Calculations on Sr$_6$S$_5$Se (C2/m) with PBEsol (remark: without LO-TO splitting) yield a top optical phonon of 237 cm-1. With PBEsol, we obtain for Sc$_2$HfIn (P4/mmm) (remark: without LO-TO splitting) a top optical phonon of 202 cm-1. Calculations on YTi$_2$Ru$_3$ (P4/mmm) with PBEsol (remark: without LO-TO splitting) yield a top optical phonon of 350 cm-1. Calculations on NbWO$_4$ (I4$_1$md) with PET-OMat-S (machine-learned potential) (remark: doubtful: it relaxed to a cell whose proportions differ from the given one's by over 8%; without LO-TO splitting) yield a top optical phonon of 734 cm-1. With PET-OMat-S (machine-learned potential), we obtain for CaLa$_3$Pt$_2$ (Pmc2$_1$) (remark: without LO-TO splitting) a top optical phonon of 175 cm-1. With rVV10, we obtain for At$_2$Br (C2) (remark: without LO-TO splitting) a top optical phonon of 148 cm-1. With PET-OMat-S (machine-learned potential), we obtain for IrPt$_2$Sn$_4$ (R-3m) (remark: without LO-TO splitting) a top optical phonon of 168 cm-1. Calculations on MgFe2 (P63/mmc) with PBEsol (remark: without LO-TO splitting) yield a top optical phonon of 327 cm-1.